Simulation summary

DFT-PBEsol gives orthorhombic PbGe3Si in No. 44 (-3% strain applied along the [010] axis) a volume per atom of 25 Å^3/atom.